Compound	Space group	System	Method	Remark	Result	measured
Ba2O6SnZr	#123	-3% uniaxial strain along [001], other dimensions held	DFT-PBE	doubtful	hole mass (harmonic mean over directions) 1.111 m_e	-
rutile hafnium oxide	#136	-	PET-OMat-S (machine-learned potential)	without LO-TO splitting	highest zone-center phonon 775 cm-1	HfO2 (monoclinic, P21/c): highest zone-centre phonon = 774 cm⁻¹ (highest Raman-active mode, Raman spectroscopy)
GeSi10Sn	#8	+0.75% shear strain between [001] and [010]	DFT-PBEsol	-	theoretical band gap 0.27 eV	-
Li2NbO6Ta	#146	+1.5% biaxial strain in the (11-20) plane	PET-OMAD-S (machine-learned potential)	-	energy relative to the unstrained cell 3.793 meV/atom; mean in-plane stress, positive in tension 3.715 GPa	-
Ge2Sb2Te5 (GST)	#1	P1 order with 50% unlike pairs	PW91	doubtful: it includes the strain energy of another functional's geometry	formation energy -0.08 eV/atom	Ge2Sb2Te5 (layered tetradymite-like, P-3m1): formation enthalpy = -96.16 kJ/mol (298 K, silver-saturated, extrapolated from 455-505 K, EMF of galvanic cells)
SrHfRu4Si4	C2/m	+0.8% biaxial strain in the (010) plane	DFT-PBEsol	-	density of states within about 0.2 eV of the Fermi level 0.500 states/eV per atom; energy relative to the unstrained cell 1.610 meV/atom; mean in-plane stress, positive in tension 1.987 GPa	-
As4Ga5P	#160	+1.5% biaxial strain in the (0001) plane, other dimensions held	PBE+D3(BJ)	-	electron effective mass 0.03 m_e	-
C5GeSi6	#8	+3% shear strain between [100] and [010]	DFT-PBE	-	density of states within about 0.4 eV of the Fermi level 0.086 states/eV per atom; energy relative to the unstrained cell 3.324 meV/atom; shear stress 2.914 GPa	-